Pu2Pt3Au (R-3m, No. 166) was studied in DFT-PBE, where its crystal density equals 17.80 g cm⁻³, its decomposition energy ΔEd (compound minus competing phases) equals 40 meV per atom, its cohesive energy per atom equals 5.12 eV/atom and its N(EF) equals 3.09 per eV per atom. Within DFT (r2SCAN), Rb2AuF4 (I4/mmm, No. 139) is found to have a net magnetic moment μ of 0.14 μ_B/atom. Zr2NiBe3 (P6/mmm, No. 191) was studied in DFT (r2SCAN), where its volume per atom equals 13.8 Å³/atom. CaCo2Ge2 (I4/mmm) was studied in DFT-PBE, where its volume per atom equals 16.4 Å³/atom. Within r2SCAN+U+rVV10, NiInCl3 (Pm-3m, No. 221) is found to have a maximum magnetic moment on an individual atom of 1.63 μB, a μ_0M_s of 0.00 T and a ferromagnetic stabilization energy relative to the lowest competing magnetic order of -146 meV per magnetic atom. Within DFT (r2SCAN), LuB (Fm-3m) is found to have a volume per atom of 17.1 Å³/atom. Within GW (G₀W₀@HSE06), thallium periodate (I41/a, No. 88) is found to have a calculated Eg of 4.71 eV. Within r2SCAN+D4, BiGeTe3 (P-31m, No. 162) is found to have a crystal density of 6.40 g cm⁻³ and a decomposition energy ΔEd (compound minus competing phases) of -33 meV per atom. Sr2Ac6O11 (R-3m) (compare: mixture) was studied in DFT (LDA), where its V_LDA equals 17.33 Å³/atom and its LDA formation energy equals -3.471 eV/atom. Within DFT (r2SCAN), CuFe(CN)3 (P-1, No. 2) is found to have a maximum magnetic moment on an individual atom of 3.20 μB, a μ_0M_s of 0.00 T and a ferromagnetic stabilization energy relative to the lowest competing magnetic order of -10 meV per magnetic atom. Within DFT (r2SCAN), Sc2Ti2B5C (P-3m1) is found to have a crystal density of 4.01 g cm⁻³, a cohesive energy per atom of 6.49 eV/atom and a N(EF) of 0.191 per eV per atom. Within DFT (r2SCAN), KCoN (Pnma, No. 62) is found to have a maximum magnetic moment on an individual atom of 1.98 μB, a μ_0M_s of 0.00 T and a ferromagnetic stabilization energy relative to the lowest competing magnetic order of -19 meV per magnetic atom. Within DFT-PBE, Cs2BaEuI6 (R3, No. 146) is found to have a calculated Eg (direct) of 1.27 eV. potassium hexabromotitanate (Fm-3m, No. 225) was studied in DFT (r2SCAN), where its crystal density equals 3.55 g cm⁻³, its decomposition energy ΔEd (compound minus competing phases) equals -20 meV per atom and its cohesive energy per atom equals 3.26 eV/atom. Within r2SCANh, YWO4 (P-1, No. 2) is found to have a calculated Eg (direct) of 2.08 eV, a crystal density of 7.16 g cm⁻³ and a decomposition energy ΔEd (compound minus competing phases) of 96 meV per atom. FeMo2O6 (P42/mnm, No. 136) was studied in r2SCAN+U, where its E_f equals -1.92 eV/atom. KCuMn3S4 (Ima2) was studied in DFT-PBE, where its maximum magnetic moment on an individual atom equals 3.32 μB, its μ_0M_s equals 0.00 T and its ferromagnetic stabilization energy relative to the lowest competing magnetic order equals -396 meV per magnetic atom. Within DFT (r2SCAN), TiCoAl2 (Cmcm) is found to have an E_f of -0.42 eV/atom. RbBaFe4As4 (P4/mmm, No. 123) was studied in DFT (r2SCAN), where its crystal density equals 5.58 g cm⁻³, its decomposition energy ΔEd (compound minus competing phases) equals 9 meV per atom, its cohesive energy per atom equals 3.81 eV/atom and its N(EF) equals 0.59 per eV per atom. monoclinic lithium manganese(III) oxide was studied in hybrid DFT (HSE06), where its Eg (HSE06) equals 3.48 eV. K2CuAuBr6 (P21, No. 4) was studied in r2SCAN+rVV10, where its maximum magnetic moment on an individual atom equals 0.42 μB and its μ_0M_s equals 0.00 T. Within derived from the RPA on formation and cohesion (on PBEsol's orbitals), CaBeVN3 (Cc, No. 9) is found to have a ΔEf per N atom (RPA) of -2.03 eV. Within r2SCAN+rVV10, CsRbF2 (Fm-3m, No. 225) is found to have a volume per atom of 21.1 Å³/atom. nickel metaborate (C2/c, No. 15) was studied in r2SCAN+U, where its calculated Eg (direct) equals 4.05 eV.